r²SCAN+rVV10 with HSE06 band edges predicts that a CdZnTe₂(100) [P-4m2] [zincblende (110)]/KAgO(101) [I4/mmm] junction has a VBM of CdZnTe₂ relative to KAgO of -0.12 eV and a CBM of CdZnTe₂ relative to KAgO of -1.55 eV.
r²SCAN+rVV10 with HSE06 band edges predicts that Cmce Bi2TeO6(010) on P-4m2 Ga2AsP(001) [zincblende (100)] has a VBM of Bi₂TeO₆ relative to Ga₂AsP of -1.21 eV and a CBM of Bi₂TeO₆ relative to Ga₂AsP of 0.00 eV.
r²SCAN+rVV10 gives F-43m InP(110) on P-4m2 InGaAs2(100) [zincblende (110)] (remark: not checked against measurements) a VBM of InP relative to InGaAs₂ of -0.45 eV and a CBM of InP relative to InGaAs₂ of 0.37 eV.
r²SCAN+rVV10 with HSE06 band edges predicts that a B₆P(01-12) [R-3m]/AlGaN₂(010) [Pmc2₁] [wurtzite (10-10)] junction has a VBM of B₆P relative to AlGaN₂ of 0.85 eV and a CBM of B₆P relative to AlGaN₂ of -0.34 eV.
r²SCAN+rVV10 with dielectric-dependent hybrid r²SCAN band edges predicts that a GaSb(110) [F-43m]/CuAlTe₂(110) [I-42d] junction, fit 4 (remark: this method missed its lab check) has a VBM of GaSb relative to CuAlTe₂ of 0.68 eV and a CBM of GaSb relative to CuAlTe₂ of -0.98 eV.
r²SCAN+rVV10 with HSE06 band edges predicts that an InGaP₂(001) [P-4m2] [zincblende (100)]/BeTe(100) [F-43m] junction, fit 2 (remark: not checked against measurements) has a VBM of InGaP₂ relative to BeTe of -0.44 eV and a CBM of InGaP₂ relative to BeTe of -1.04 eV.
r²SCAN+rVV10 with HSE06 band edges predicts that F-43m TiPtGe(110) on P4mm BaTiO3(100) has a VBM of TiPtGe relative to BaTiO₃ of 3.05 eV and a CBM of TiPtGe relative to BaTiO₃ of 1.27 eV.
r²SCAN+rVV10 with HSE06 band edges gives an Al₂O₃(100) [C2/m]/BaHCl(001) [P4/nmm] junction a VBM of Al₂O₃ relative to BaHCl of -1.73 eV and a CBM of Al₂O₃ relative to BaHCl of 0.47 eV.